Computed values

crystal	space group	case	method	remark	result
OH-terminated amorphous SiO2 (4.1 OH nm⁻²)	-	reaction C4H11O3Si* + H* → Si(nBu)(OH)3 at a full inhibitor layer of butyltrihydroxysilane (bound by Si(nBu)(OH)3 + H* → SiC4H11O2* + H2O; 2.8 per nm²), A = 1.45 nm² per cell	transition-state theory on r²SCAN+rVV10	this method missed its lab check on layers' densities and losses; one patch of a glass that a learned potential made; the slab has a lower form	Arrhenius activation energy for product desorption into the gas phase at 250 °C 1.30 eV; log10 of the attempt frequency for desorption of the volatile product in s⁻¹ at 250 °C 19.3; log10 k_des (k_des in s⁻¹) for the gaseous product at 250 °C 6.8
wet-etch step in which aqueous F⁻ breaks the Si-C bond of the SiC or SiCO model cluster Si(CH2SiH3)2F-CH2SiH3	-	1 M etchant, 3 more waters treated explicitly, associative channel	ωB97M-V/C-PCM//B3LYP-D4	this method missed its lab check	overall free-energy barrier ΔG‡ (25 °C, largest climb from the reactants or any earlier minimum) 153.6 kJ/mol; log10 of the Eyring rate constant per bond (s⁻¹) at 25 °C and 1 M etchant -14.1
surface reaction C6H6(ads) + O(ads) → cyclo[CCHCHCHCHCH](ads) + OH(ads) on W(110)	-	-	optB88-vdW//rev-vdW-DF2	the same calculation in rev-vdW-DF2 missed its lab check	activation energy Ea (reference: reactants adsorbed separately) 1.54 eV
InP	-	indium-site copper, charge state -2, free-carrier scattering neglected, defect concentration 1 × 10²⁰ cm⁻³	r²SCAN + T-matrix and Boltzmann transport	this method missed its lab check on dopants that give free carriers; the defect's scattering is probably a little low; the change in the bonds probably reaches beyond the atoms calculated	average inverse relaxation time for phonon-defect scattering at 0.5 THz 0.018 ns⁻¹; average inverse relaxation time for phonon-defect scattering at 1 THz 0.45 ns⁻¹; average inverse relaxation time for phonon-defect scattering at 1.5 THz 4.6 ns⁻¹; average inverse relaxation time for phonon-defect scattering at 2 THz 31 ns⁻¹; average inverse relaxation time for phonon-defect scattering at 3 THz 14 ns⁻¹
AlN	-	aluminum-site erbium	r²SCAN with HSE06 band edges	-	highest stable defect charge state 1 e; minimum stable charge state 0.00 e
elementary step CH2C(O)CHC(CH2)O* + * → CH2C(O)CHC(CH)O* + H* on Mo(321)	-	-	rev-vdW-DF2	-	breaking C-H bond distance at the TS 1.56 Å; modulus of the imaginary harmonic frequency of the transition structure on a rigid slab 1053 cm⁻¹; net charge on the adsorbate at the saddle point (Bader partitioning) -2.36 e; ZPE(TS) − ZPE(reactant state) -0.18 eV
appearance of Br⁺ from gaseous SiClBr2 under electron impact (co-products: SiClBr + 2 e⁻)	-	-	r²SCAN-D4//ωB97X-D3(BJ)	not checked against measurements	thermochemical threshold at 0 K 14.29 eV
a-Si3N4 surface bearing 4.3 NH2 groups and 4.3 NH groups per nm²	-	reaction [C2H3O2]* + HfI4 → I* + [C2H3O2]HfI3 at a full inhibitor layer of acetic acid (bound by AcOH + NH2* → C2H3O2* + NH3; 4.3 per nm²), at a gas pressure of 10 Pa, in a 1.16 nm² simulation cell	transition-state theory on HSE06-D3(BJ)//r²SCAN+rVV10	not checked against measurements; its edge-sharing tetrahedra may be unusually reactive; one patch of a glass that a learned potential made; the slab has a lower form; with estimated vibrations	base-10 logarithm of the unimolecular rate constant from the adsorbed state in s⁻¹ at 250 °C -14.8
ligand exchange reaction [Co(H2O)6]²⁺ + C7H6N2 → [Co(C7H6N2)(H2O)5]²⁺ + H2O in water	-	ligand, in any protonation state: benzimidazole	PBE0-D3(BJ)/SMD//B3LYP-D4 with no outer waters	the same calculation in ωB97M-V/SMD missed its lab check; the method's mean absolute error on like measurements is 8.8 log units	log₁₀ K_bind (25 °C) 2.3
polar orthorhombic (Pca21) Hf0.5Zr0.5O2 with Sb on 6.25% of the cation sites and compensating vacancies on 1.56% of the O sites	-	stress-free, one quasi-random Hf15Zr15Sb2O63 cell	LDA	not checked against measurements	mean high-frequency relative permittivity 5.49
SiH2(NHtBu)2 adsorbed on bare CoSi2(111), ending in a Si-Co-Si trilayer	-	not dissociated, surface concentration 0.91E14 cm-2	rev-vdW-DF2	at best metastable, as a reacted form is lower in r2SCAN+rVV10	shortest interfacial N-Si bond, adsorbate N to substrate Si 2.19 Å
cubic Y2O3	Ia-3	interstitial H, charge 0, spin 1/2, about C3 symmetry, nucleus: Y with 6 O at 2.26 to 2.33 Å and 1 H at 2.44 Å, 2.44 Å from the atom with the most spin, mean of 4 alike	PBEsol on HSE06 geometries	this charge is never the stable one	spin density integrated over the atom's Voronoi cell 0.000 electrons
alpha-RhBi2	-	DFT-r2SCAN optimised structure, b0 < a0 < c0	r²SCAN + SOC	its Fermi surface is small, so slight doping could change this greatly	Fermi velocity averaged over the Fermi surface 3.26 ×10⁵ m/s
W5Si3	I4/mcm	0.2 at.% excess W	r²SCAN + dilute-defect thermodynamics	this method missed its lab check on diffusion in compounds	effective diffusion activation energy, Si vacancy mechanism, c direction, 300 °C, including vacancy formation and migration 1.68 eV; effective diffusion activation energy, W vacancy mechanism, c direction, 300 °C, including vacancy formation and migration 3.69 eV; apparent activation energy for diffusion parallel to c by the Si interstitial mechanism at 300 °C, formation and migration energies combined 5.84 eV
amorphous In-Ga-Zn-O (In:Ga:Zn = 1:3:6)	-	O atom (of a hydroxyl; neighbours Ga at 1.89 Å (which has 4 O), Zn at 2.00 Å (4 O); H at 0.969 Å; 0.97 Å from the defect) at interstitial H (charge +1; as a hydroxyl; nearest metals Ga at 2.4 Å, Zn at 2.4 Å, Ga at 2.6 Å, In at 2.9 Å and Ga at 3.1 Å)	LAK on r²SCAN geometries	such values missed their lab check; a learned potential made the glass	¹⁷O QCC (C_Q) -6.87 MHz; asymmetry parameter of the nuclear quadrupole interaction 0.62
gaseous TiF2(NH2)⁻	-	singlet, anion of: amidodifluorotitanium	ωB97X-D3(BJ)	a ground state's spin is unsure	Hirshfeld partial charge on titanium 0.09 e; Hirshfeld charge per F atom -0.37 e; amido ligand charge (Hirshfeld) -0.35 e
the gas-phase oxidative addition RhH(CO)3 + HI → RhH2I(CO)3	-	-	ωB97X-D3(BJ)	the path may end in a higher isomer of the product	internuclear distance R(I-H) of the ruptured bond in the reaction product 4.26 Å; Mayer bond order between the formerly bonded I and H atoms in the product 0.07; d(Rh–I) of the new bond in the product 2.70 Å; BO_Mayer(Rh–I) of the new bond in the product 0.86; d(Rh–H) of the new bond in the product 1.57 Å; BO_Mayer(Rh–H) of the new bond in the product 0.85
aqueous cleavage of the As-O bond of As(OH)2-OAs(OH)2 (a cluster model of the native oxide of a III-V compound of As) by HCl	-	1 M pre-complexed etchant, +3 explicit H2O, direct reaction, no adduct formed	ωB97M-V/SMD//B3LYP-D4	this method missed its lab check	complexation free energy at 25 °C (reactant complex minus separated reactants) 13.0 kJ/mol; activation free energy with respect to the isolated reactants at 25 °C (As–O scission with As–Cl formation and H transfer) 52.2 kJ/mol; Gibbs free energy of the product complex relative to the separated reactants at 25 °C 9.6 kJ/mol
V_O filled by two H in amorphous InGaZnO4	-	16 electron-trapping sites sampled, Fermi level at the CBM	HSE06	a learned potential made the glass; not checked against measurements	fraction of sites with stable charge state +2 100 %
OH-terminated amorphous Al2O3 (7.2 OH nm⁻²)	-	reaction Mo(cht)(CO)3 → Mo(cht)(CO)2* + CO (Mo(cht)(CO)3 = tricarbonyl(cycloheptatriene)molybdenum) at a full inhibitor layer of bis(dimethylamino)dimethylsilane (bound by SiMe2(NMe2)2 + H* → SiC4H12N* + C2H7N; 1.8 per nm²), at a gas pressure of 10 Pa, in a 1.11 nm² simulation cell	transition-state theory on optB88-vdW//r²SCAN+rVV10	not checked against measurements; from a constrained structure, not a true saddle; one patch of a glass that a learned potential made; the constraint may raise the top; the slab has a lower form; with estimated vibrations	base-10 logarithm of the unimolecular rate constant from the adsorbed state in s⁻¹ at 250 °C -11.7
amorphous HfF4 (a-HfF4)	-	reaction Hf(acac)3* + F* + Sn(acac)2(g) → Hf(acac)4* + SnF(acac)(g) at a top Hf atom (originally bonded to 6 F), surface area of 1.39 nm² per cell	HSE06-D3(BJ)//r²SCAN+rVV10	not checked against measurements; a state may be metastable; crowded by its periodic images; includes a rearrangement of the surface; one site of one small amorphous model	ΔE of ligand uptake 0.44 eV
SiH3/Cu(111), clean surface	-	not dissociated, surface concentration 1.14E14 cm-2	r²SCAN+rVV10	this method missed its lab check	energy of adsorption, negative when adsorption is favorable -2.43 eV
amorphous In-Ga-Zn-O (In:Ga:Zn = 2:1:1)	-	O atom (bonded to 2 In and 1 Zn; to 3 In and 1 Ga without the defect; 1.69 Å from the defect) at an O vacancy holding two H (charge +2; as one H on metal and a hydroxyl; the missing O was bonded to 1 In, 1 Ga and 1 Zn; nearest metals Ga at 1.8 Å, Zn at 2.1 Å, In at 2.1 Å, Ga at 3.0 Å and Zn at 3.6 Å)	HSE06 on r²SCAN geometries	such values missed their lab check; a learned potential made the glass; includes a lasting rearrangement of the glass	¹⁷O QCC (C_Q) 2.14 MHz
hexagonal GaN (P63mc) with Mg substituting for 6.25% of the Ga atoms (2.7×10²¹ cm⁻³)	-	neutral dopants in a periodic supercell, undoped r2SCAN lattice parameters, without SOC	r2SCAN	not checked against measurements	distance of the Fermi level below the top of the valence band when as many holes are added to the undoped host's rigid bands 0.269 eV; rigid-band density of states at the Fermi level of the undoped host at the same hole concentration 1.6e+22 per eV per cm³